1. barium calcium magnesium arsenide (BaCaMg4As4) in Cmme, orthorhombic: LMBJ hole effective mass (harmonic mean over directions) 0.495 m_e
2. cesium mercury thallium telluride (CsHg2TlTe4) in I222, orthorhombic: r²SCAN+D3(BJ) (remark: doubtful: it includes the strain energy of another functional's geometry) E_f -0.42 eV atom⁻¹